First-principles data

compound & symmetry & functional & formation energy from the elements [eV/atom] \\
\hline
BaPbTi2O6 & Pmm2 & HSE & -2.85 \\